* amorphous indium-gallium oxide (3:1 In:Ga), O atom (bonded to 2 In and 2 Ga at 1.91 to 2.42 Å), defect-free, quenched sample 3: LAK on r²SCAN geometries (remark: such values missed their lab check; a learned potential made the glass) ¹⁷O quadrupolar coupling constant C_Q -3.11 MHz
* gaseous Hf(NMe2)(OH), name: (dimethylamido)(hydroxo)hafnium: PBE0-D3(BJ)//ωB97X-D3(BJ) (remark: not checked against measurements) IE_v 6.24 eV, adiabatic ionization energy (AIE) 5.90 eV, AEA 0.24 eV, vertical detachment energy (VDE) of the anion 0.46 eV
* amorphous gallium-zinc oxide (1:1 Ga:Zn), O atom (bonded to 1 Ga and 2 Zn; to 2 Ga and 1 Zn without the defect; 1.51 Å from the defect) at interstitial H (charge -1; as a hydroxyl; nearest metals Ga at 2.2 Å, Ga at 2.4 Å, Zn at 2.4 Å, Zn at 2.6 Å and Zn at 2.7 Å): HSE06 on r²SCAN geometries (remark: such values missed their lab check; a learned potential made the glass; metals trap two of the electrons, and in HSE06 such forms are almost never as stable as charge +1; includes a lasting rearrangement of the glass) ¹⁷O quadrupolar coupling constant C_Q -3.06 MHz
* Mn solute at the Σ9 (111)/(-1-15)[1-10] asymmetric tilt GB in fcc Cu, one solute atom per 1.00 nm²: RPBE (remark: only its sign in r2SCAN was checked against measurements) ΔW_sep per solute atom (Rice-Wang), as-cleaved solute site, negative for embrittlement 0.23 eV
* Os [P6₃/mmc, no. 194], free-standing 4.1 nm thick (0001) film, 19 atomic layers, 300 K, current along [11-20]: PBEsol + non-self-consistent spin-orbit coupling on rescaled r²SCAN geometries (remark: not checked against measurements; a lower magnetic state may have been missed) ballistic conductance per unit width at E − E_F = -0.2 eV 60.0 G₀/nm, ballistic conductance per unit width at E − E_F = -0.1 eV 60.6 G₀/nm, ballistic conductance per unit width at E − E_F = +0.1 eV 63.7 G₀/nm, ballistic conductance per unit width at E − E_F = +0.2 eV 64.9 G₀/nm
* ZnO, substitutional As on the Zn site, charge +2, spin 1/2, about C3v symmetry, nucleus: As with 4 O at 1.79 to 1.86 Å, part of the defect and with the most spin: HSE06 (remark: this charge is never the stable one; the isotropic part lacks core polarization; in a test radical the isotropic part was over 25% off the all-electron value) A_iso(⁷⁵As) 4900 MHz, axial component T of the As-75 hyperfine tensor (A∥ = a_iso + 2T) 24.2 MHz
* cleavage of the Si-N bond in Si(NH₂)₃-NHSiF₃ (a Si3N4 model cluster) by aqueous F⁻, 3 further explicit waters, etchant at 1 mol/L, associative path: ωB97M-V/SMD//B3LYP-D4 (remark: this method missed its lab check; the change with temperature is unreliable; ωB97M-V's Si-N barriers are far below those from measured etch rates) activation free energy at 80 °C (largest rise from the reactants or any earlier minimum) 90.2 kJ mol⁻¹, log10 of the pseudo-first-order Eyring rate constant per bond in s⁻¹ at 80 °C and 1 mol/L etchant -0.5
* Be_W substitutional defect in amorphous W₂N, mean over sites: PBEsol on r²SCAN geometries (remark: not checked against measurements; a learned potential made the glass) E_f of the substitutional defect relative to bulk Be and bulk W 0.03 eV
* gaseous Rh(hfac)(C2H4)2⁺, doublet, cation of: bis(ethylene)(hexafluoroacetylacetonato)rhodium: ωB97X-D3(BJ) Rh–O distance (center to ligand) 1.997 angstrom, Rh–C distance (center to ligand) 2.229 angstrom, C2H4-Rh-C2H4 angle 98 degrees, smallest C2H4-Rh-O angle 85 degrees, largest C2H4-Rh-O angle 177 degrees, bond angle ∠(O–Rh–O) 92 °
* Al on Ga's site near the interface of amorphous HfO2 on amorphous InGaZnO4, 6.4 Å into the amorphous InGaZnO4 from interface 1: TASK (remark: one site in one model; shallow levels aren't counted) stable charge q between the valence and conduction band edges of a-InGaZnO₄ 0.00 e
* unimolecular decomposition of the isolated, weakly bound CHFBr₂⁻ complex to CHFBr⁻ and atomic Br: ωB97M-V//ωB97X-D3(BJ) (remark: not checked against measurements) energy of dissociation at 0 K 2.35 eV
* BN [P6₃/mmc, no. 194], layered hexagonal structure, in tension along [0001], other stresses relaxed: r²SCAN+rVV10 tensile modulus at low strain 37 GPa
* amorphous InGaZnO4 (cooled at 3 K/ps), O atom (neighbours Zn at 1.89 Å (which has 4 O), In at 2.04 Å (6 O), In at 2.04 Å (5 O)), defect-free, quenched sample 1, 1 eV broadening, energy scale calibrated to ZnO's measured peak: r²SCAN with a full core hole (remark: such values missed their lab check; a learned potential made the glass) O K-edge absorption onset at a cross section of 0.25 Mb 531.66 eV, intensity-weighted mean energy of the O K-edge absorption (528–548 eV) 538.46 eV, 1st peak energy in O K-XANES (of 4 peaks) 533.5 eV, energy position of oxygen K-edge XANES peak 2 of 4 536.8 eV, O K-edge XAS peak energy E_peak (3rd of 4) 539.3 eV, energy position of peak 4 of 4 in the O K-edge X-ray absorption near-edge structure 544.8 eV
* H at the coincidence boundary between Mo (110) and Ru (0001), one solute atom per 1.05 nm², matched at 15:16 surface cells, rotated by 24.7°, Ru strained by 3% and 0.9%: r2SCAN (remark: not checked against measurements; an idealized interface, with no sites tried inside the Ru) min E_seg vs. interstitial solute in bulk Mo (E_seg < 0: segregation favored) -0.51 eV
* gas-phase dissociative electron attachment e⁻ + ScH(NHMe)2 → Sc(NHMe)2⁻ + H: PBE0-D3(BJ)//ωB97X-D3(BJ) (remark: not checked against measurements) thermodynamic threshold energy at 0 K 2.46 eV
* the reaction cyclo[C(CH2CH3)(SiI)CHCHCHCH]* → (EtCp)* + SiI* on Si-terminated IrSi(011) (axes b < a < c): harmonic transition-state theory on rev-vdW-DF2 (remark: this method missed its lab check on barriers; an adsorbate has partly split) log10 of the backward rate constant in site⁻¹ s⁻¹ at 300 °C and unit coverages 5.5